[LDA (VWN)] tetragonal CaGeHg (P4/nmm, tetragonal) (remark: doubtful: it includes the strain energy of another functional's geometry): energy per atom referenced to the P63/mmc structure = 58.04 meV atom⁻¹